Computed values

Compound & Symmetry & System & Theory & Result \\
\hline
Cd2SeTe & P-4m2, #115 & +2% uniaxial deformation along [100] & CHGNet 0.3.0+D3(BJ) (machine-learned potential) & lowest zone-centre optic mode frequency (negative when imaginary) 12.54 cm-1 \\
Hf3GeO & Cmcm, #63 & -2.4% uniaxial deformation along [100] & PBEsol & reflectivity at 589 nm 49.12 %; index of refraction at 589 nm 3.159; extinction coefficient at 589 nm 2.746; index of refraction at 193 nm 1.813; extinction coefficient at 193 nm 1.865 \\